Simulation summary

According to r2SCAN+rVV10 and r2SCAN, BiAl2Te4 (P4/nnc) has a frequency of the most intense Raman mode of 94 cm-1, a percent area of the most intense Raman band of 38, an absolute Raman efficiency of the dominant peak of 6700 ×10⁻⁹ per cm per sr, a total Raman scattering efficiency S of 18000 ×10⁻⁹ per cm per sr and a mean ε<sub>∞</sub> of 9.23.